Se (space group Pbam), P = 1 GPa; DFT-r2SCAN (remark: doubtful); ΔH relative to C2/m: -44.79 meV per atom